First-principles data

Task: estimate the r²SCAN+rVV10 result for polar orthorhombic Hf0.5Zr0.5O2 (space group 29) with a cation-site Ge fraction of 6.25% ((111) film, 0% epitaxial strain, one Hf15Zr15Ge2O64 SQS supercell).
Answer: density 8.105 g/cm³ and effective polar phonon frequency 297 cm-1

Q: What does RPBE on r²SCAN geometries give for silver interstitial in amorphous Ti47N33O20 (inserted into the largest voids, then relaxed, average over sites) (remark: the same calculation in r2SCAN missed its lab check; a learned potential made the glass; other atoms move most in some hops; some hops don't start from their lowest state; single hops understate the barrier to diffusion)?
A: The barrier of the easiest single hop is 1.13 eV and the solution energy at the easiest hop's saddle (against bulk Ag) is 3.78 eV.

Q: What does HISS give for a-HfO2/a-In2O3 interface with a nearby oxygen vacancy (2.0 Å into the amorphous HfO2 from interface 1, total charge 0, reaction: the O vacancy + H2 → 2 H on its cations) (remark: one path at one site in one model; the H2 is bound to the site; not checked against measurements)?
A: The energy of the final state relative to the neutral site alone and H2 in the gas is -0.19 eV.

Task: estimate the optB88-vdW//rev-vdW-DF2 result for CO on Al/Ni-terminated NiAl(110) (remark: the same calculation in rev-vdW-DF2 missed its lab check).
Answer: adsorption energy (negative if bound) -1.23 eV and formation energy (against CH4(g), H2O(g) and H2(g)) 1.40 eV

Task: estimate the HSE06 on r²SCAN geometries result for a Ga atom (bonded to 4 O at 1.83 to 1.87 Å) (the lower in coupling of 2 such) in amorphous Ga-Zn-O with Ga:Zn = 1:1 (non-defective cell, melt-quench realization 2) (remark: such values missed their lab check; a learned potential made the glass).
Answer: quadrupole coupling C_Q of ⁷¹Ga -14.2 MHz

Q: What does PBEsol give for the perovskite compound BaTiO3 (R3m, stress-free, axes apc ≤ bpc ≤ cpc) (remark: the same calculation in r2SCAN+rVV10 missed its lab check; the cell is polar, so this may be a frozen ferroelectric's response)?
A: The soft-mode frequency along a is 164 cm-1, the soft-mode frequency along b is 164 cm-1, the soft-mode frequency along c is 165 cm-1, the soft-mode share of the ionic permittivity along a is 0.19, the soft-mode share of the ionic permittivity along b is 0.19 and the soft-mode share of the ionic permittivity along c is 0.24.

Q: What does transition-state theory on optB88-vdW//r²SCAN+rVV10 give for Si2Cl6 adsorbed on a full inhibitor layer of aniline (bound by aniline → C6H6N* + ½ H2; 2.0 per nm²), less one molecule per cell, on bare W(110) (1.48 nm² cell, gas at 10 Pa) (remark: not checked against measurements; a better pose may have been missed; with estimated vibrations)?
A: The log10 of the equilibrium fractional coverage by the intact molecule, ignoring reactions (400 °C) is -7.3.

Q: What does ωB97M-V/SMD//B3LYP-D4 give for the aqueous cleavage of the Ga-O bond of Ga(OH)2(H2O)-OSi(OH)3 (a cluster model of a silicate of Ga) by acid hydrolysis with H3O⁺ (hydrolysis reaction, 3 additional explicit waters, etchant concentration 1 mol/L) (remark: this method missed its lab check; the metal has fewer neighbors than in many solids, so may react far more easily than its film; the metal may hold too few waters; ωB97M-V's barriers on metals are below measured ones; forms with a further bridge, which can be much lower, were left out)?
A: The Gibbs energy barrier at 25 °C (largest rise from the reactants or any minimum reached first) is 30.8 kJ/mol and the log10 of the Eyring rate per bond in s⁻¹ (25 °C, 1 mol/L of etchant) is 7.4.

Q: What does r²SCAN+rVV10 give for wurtzite AlN with Lu on 33.3% of the cation sites ((0001) film at -1% biaxial strain, one quasi-random Al32Lu16N48 cell) (remark: this method missed its lab check)?
A: The electromechanical coupling kt² is 12.2 %.

Task: estimate the PBEsol ΔSCF on r²SCAN+rVV10 geometries result for a surface Zn atom (bonded to 3 O, and to Cl of the adsorbate; 1.6 Å below the adsorbate-free surface's top heavy atom) beside intact adsorbed AlMe2Cl on clean amorphous InGaZnO4 (θ = 0.86 nm⁻²) (remark: its lab check passed, but had no case like this; one small patch, and a learned potential made the glass; its calibration, in a metal, may not carry over; at best metastable, as a reacted form is lower).
Answer: core-level Zn 2p3/2 binding energy (from the vacuum level of the adsorbate-free surface, calibrated to one measured line) 1027.36 eV

Q: What does r2SCAN give for an ordered alloy with Mg on 1 of 16 Ge sites in Ge in Fd-3m (neutral Ge15Mg cell of symmetry F-43m, in shear on (111) along [11-2], other stresses relaxed) (remark: not checked against measurements; earlier instabilities weren't tested)?
A: The ideal shear strength (first peak of the true stress) is 4.66 GPa, the engineering shear strain at the peak stress is 25.8 % and the change in the ideal shear strength from the pure host's is -24.7 %.

Task: estimate the scalar-relativistic CCSD(T) result for a pair of neutral H and Ta atoms in vacuum (most stable electronic state found, E = 0 for the dissociated atoms) (remark: not checked against measurements).
Answer: interaction energy (0.07 Å apart) 7998.5 eV, interaction energy (0.1 Å apart) 4559.8 eV, interaction energy (0.125 Å apart) 3127.5 eV, interaction energy (0.15 Å apart) 2246.6 eV, interaction energy (0.2 Å apart) 1252.9 eV and interaction energy (0.25 Å apart) 757.2 eV